Task: estimate the r2SCAN+rVV10 result for a shorted MIM capacitor with a wurtzite Al0.67Sc0.33N(0001) dielectric and Mo(110) electrodes (8 cation planes thick, ordered alloy with zigzag chains of the rarer cation, bcc Mo strained to fit the film, abrupt single-domain model, with Sc in place of all the outermost cations at its top interface, polarized toward the top interface, at the interface that the polarization points away from) (remark: not checked against measurements).
Answer: film–electrode spacing, measured from the outermost cations to the first electrode plane 2.56 Å, electrode rumpling (first atomic layer) 0.29 Å, Bader charge per unit area of the electrode half nearer the interface 3.54 e/nm², average atoms-in-molecules (AIM) charge q(N) of the film's outermost nitrogen -2.01 e and maximum protrusion of film nitrogen beyond the film's outermost cations 0.88 Å

Q: What does r2SCAN+rVV10 give for a shorted MIM capacitor with a wurtzite Al0.75Y0.25N(0001) dielectric and Ni(111) electrodes (N = 8 cation planes, zigzag-chain ordering of the minority cation, face-centred cubic Ni strained to the film, sharp interfaces, monodomain, P-tail interface) (remark: not checked against measurements)?
A: The film–electrode spacing, measured from the outermost cations to the first electrode plane is 2.37 Å, the electrode rumpling (first atomic layer) is 0.26 Å, the Bader charge per unit area of the electrode half nearer the interface is 2.43 e/nm², the mean magnetic moment in the electrode's first plane is 0.79 μB, the average atoms-in-molecules (AIM) charge q(N) of the film's outermost nitrogen is -1.97 e and the maximum protrusion of film nitrogen beyond the film's outermost cations is 0.87 Å.